Calculated properties

Calculations on the C(CC)CHCHC(CO)CHCH ring adsorbed on Ru(10-11) with rev-vdW-DF2 yield a shortest C–Ru bond length between adsorbate and surface of 2.03 Å, a shortest O–Ru bond length between adsorbate and surface of 2.13 Å, a r_max(C–C), adsorbate-internal bonds of 1.47 Å and a C-O bond length of the adsorbed species of 1.36 Å.